Computed values

amorphous InGaZnO4 of low density (5.24 g/cm³), Ga atom (neighbours O at 1.81, 1.84, 1.85 and 1.88 Å; nearest metal Ga at 3.04 Å; 4.34 Å from the defect) at an O vacancy (charge +1; the missing O was bonded to 2 Ga and 1 Zn; nearest metals Ga at 1.7 Å, Ga at 1.8 Å, Zn at 3.3 Å, Ga at 3.9 Å and In at 3.9 Å) | LAK on r2SCAN geometries (remark: a learned potential made the glass; this form is never the stable one in HSE06) | site-projected s spin magnetisation (PAW sphere): 0.004 electrons | spin-up minus spin-down p occupancy of the atom's PAW sphere: 0.004 electrons | l = 2 spin population in the atom's PAW augmentation sphere: 0.001 electrons